First-principles data

[r2SCAN] orthorhombic K2CO3 [No. 59]: magnetization M = 0.00 μ_B/atom
[r2SCAN] tetragonal CaO (calcium oxide) [No. 140]: magnetization M = 0.00 μ_B/atom
[HSE06] tetragonal ZnSr2O2Cl2 [No. 139]: magnetization M = 0.00 μ_B/atom
[r2SCAN] rhombohedral Nd2O6 [No. 167] (remark: 4f moments left out): magnetization M = 0.00 μ_B/atom
[r2SCAN] LiIO3 [P63]: magnetization M = 0.00 μ_B/atom
[PBE] rhombohedral PbS (lead sulfide) [No. 160]: magnetization M = 0.00 μ_B/atom
[HSE06] orthorhombic Na3HfF7 (sodium hafnium fluoride) [No. 42]: magnetization M = 0.00 μ_B/atom
[vdW-DF3-opt2] monoclinic HgBiS2Cl [No. 12]: magnetization M = 0.00 μ_B/atom
[r²SCAN+rVV10] orthorhombic HgPtC2N2 [No. 39]: magnetization M = 0.00 μ_B/atom
[PBE] orthorhombic Cs4TlMnS4 (cesium thallium manganese sulfide) [No. 23]: magnetization M = 0.40 μ_B/atom
[r2SCAN] ThSn2O4 [I4/mmm]: magnetization M = 0.00 μ_B/atom
[r2SCAN] Ti3Fe8Al [P3m1]: magnetization M = 1.18 μ_B/atom
[r2SCAN] hexagonal Hf-Zr-Ga-Al compound Hf2Zr3GaAl3 [No. 193]: magnetization M = 0.11 μ_B/atom
[PBE] Mg3NF3 [Pm-3m]: magnetization M = 0.00 μ_B/atom
[r2SCAN] BiI3-type FeCl3: magnetization M = 0.00 μ_B/atom
[PBE] orthorhombic Al(CN2)(NH2) [No. 46]: magnetization M = 0.00 μ_B/atom